At the r2SCAN level, Ta2NbW5 (space group I4/mmm) shows a resistivity times mean free path along worst axis of 11.2 ×10⁻¹⁶ Ω m².
According to r2SCAN+rVV10, Ba2La4Sb3N2 (space group I4/mmm) has a resistivity times mean free path along worst axis of 858 ×10⁻¹⁶ Ω m².
At the r2SCAN level, Ta5Ni4As4 (space group I4/m) shows a resistivity times mean free path along worst axis of 26.9 ×10⁻¹⁶ Ω m².
At the r2SCAN level, YMn2CP (space group Cmcm) shows a resistivity times mean free path along worst axis of 298 ×10⁻¹⁶ Ω m².
According to r2SCAN, Sr2Pt7O18 (space group P-1) has a resistivity times mean free path along worst axis of 651 ×10⁻¹⁶ Ω m² and a spin polarisation of current of -97 %.
According to r2SCAN, Y5Ni2Ge (space group I4/mcm) has a resistivity times mean free path along worst axis of 26.8 ×10⁻¹⁶ Ω m².
At the r2SCAN level, Ca2Pd4SnGe3 (space group P-4m2) shows a resistivity times mean free path along worst axis of 48.9 ×10⁻¹⁶ Ω m².
According to r2SCAN, CaYRh2 (space group P4/mmm) has a resistivity times mean free path along worst axis of 13.6 ×10⁻¹⁶ Ω m².
According to r2SCAN+rVV10, La4IrPtSe2 (space group P2/m) has a resistivity times mean free path along worst axis of 26.6 ×10⁻¹⁶ Ω m².
At the r2SCAN level, ScPd6Ga2 (space group C2/m) shows a resistivity times mean free path along worst axis of 17.7 ×10⁻¹⁶ Ω m².
According to r2SCAN, Cr3Rh4Si (space group I4/mmm) has a resistivity times mean free path along worst axis of 22.9 ×10⁻¹⁶ Ω m².
At the r2SCAN level, Ba2Zn3Al2 (space group C2/m) shows a resistivity times mean free path along worst axis of 23.0 ×10⁻¹⁶ Ω m².
According to r2SCAN, Pd3AgAu12 (space group P4/mmm) has a resistivity times mean free path along worst axis of 11.0 ×10⁻¹⁶ Ω m².
According to r2SCAN, Ca2RhIrGe2 (space group Ibam) has a resistivity times mean free path along worst axis of 26.3 ×10⁻¹⁶ Ω m².
According to r2SCAN+rVV10, Y3Te2S2 (space group C2/m) has a resistivity times mean free path along worst axis of 53.8 ×10⁻¹⁶ Ω m².
According to r2SCAN, GdIrSi3 (space group I4mm) has a resistivity times mean free path along worst axis of 24.2 ×10⁻¹⁶ Ω m².
At the r2SCAN+rVV10 level, Tl6Te3S (space group C2/m) shows a resistivity times mean free path along worst axis of 864 ×10⁻¹⁶ Ω m².
According to r2SCAN, Ti3Au4Al2 (space group P-3m1) has a resistivity times mean free path along worst axis of 21.7 ×10⁻¹⁶ Ω m² and a spin polarisation of current of 8 %.
According to r2SCAN, Ba8SrGa2 (space group C2/m) has a resistivity times mean free path along worst axis of 130 ×10⁻¹⁶ Ω m² and a spin polarisation of current of -22 %.
According to r2SCAN, Li2RhGe2 (space group R-3m) has a resistivity times mean free path along worst axis of 14.9 ×10⁻¹⁶ Ω m².
At the r2SCAN level, Y2FeRu5B2 (space group P4/mbm) shows a resistivity times mean free path along worst axis of 29.6 ×10⁻¹⁶ Ω m².
At the r2SCAN level, Sc4Pd3Zn2 (space group C2/m) shows a resistivity times mean free path along worst axis of 19.5 ×10⁻¹⁶ Ω m².
At the r2SCAN level, Sc5Rh4Al (space group P4/mmm) shows a resistivity times mean free path along worst axis of 28.0 ×10⁻¹⁶ Ω m².
According to r2SCAN+rVV10, Au3Ga2Te4 (space group C2/c) has a resistivity times mean free path along worst axis of 556 ×10⁻¹⁶ Ω m².